DFT results

We ran PBEsol on Hf3ZrO8 [Amm2] (+2% uniaxial strain along [001]) and found that its energy relative to the unstrained cell is 3.734 meV/atom and its uniaxial stress, positive in tension is 5.748 GPa.

When orthorhombic MgZn2O3 [Imm2] ([001]–[100] shear strain: +5.4%) is calculated with PBE, the energy relative to the unstrained cell is 7.693 meV/atom and the shear stress is 3.712 GPa.

We ran SevenNet-0 (machine-learned potential) on monoclinic Sr2RuNbO6 [C2/m] (+2% strain along [010], no Poisson relaxation) and found that its energy relative to the unstrained cell is 3.326 meV/atom and its uniaxial stress, positive in tension is 4.073 GPa.

We ran PET-OMat-S (machine-learned potential) on monoclinic GeSi2N4 [Pm] ((100) plane strained biaxially by -3%, remaining dimensions unchanged) and found that its energy relative to the unstrained cell is 33.88 meV/atom and its mean in-plane stress, positive in tension is -16.98 GPa.

We ran PET-OMAD-S (machine-learned potential) on AlN (aluminium nitride) (uniaxial [11-20] strain of +2.4%) and found that its energy relative to the unstrained cell is 5.533 meV/atom and its uniaxial stress, positive in tension is 6.890 GPa.

When monoclinic Mg2GeSiN4 [Pc] ([100]–[010] shear strain: +4.5%) is calculated with MACE-MPA-0 (machine-learned potential), the energy relative to the unstrained cell is 5.601 meV/atom and the shear stress is 3.448 GPa.

When ZrHf2C2Si [P3m1] (-2.4% biaxial strain in the (0001) plane) is calculated with PET-OMat-S (machine-learned potential), the energy relative to the unstrained cell is 19.77 meV/atom and the mean in-plane stress, positive in tension is -9.031 GPa.

When trigonal ordered Ga0.5Al0.5N [P3m1] (-1.2% (0001) biaxial strain) is calculated with PET-OMat-S (machine-learned potential), the energy relative to the unstrained cell is 4.462 meV/atom and the mean in-plane stress, positive in tension is -5.443 GPa.